Li3Ag3Sn2 intermetallic (R3m), ε = +1% along [1-100], all other strain components zero by PBE+D3 → calculated bandgap energy 0.00 eV
lithium hexafluorostannate (P-31m), uniaxial strain ε = +0.5% along [11-20] by DFT-HSE06 → calculated bandgap energy 7.34 eV
ordered CdSe0.5Te0.5 (C222), C222-type ordering by HSE06@PBE → calculated bandgap energy 1.22 eV
ScNbP2Br2 (Pm) by vdW-DF-C09 → calculated bandgap energy 0.59 eV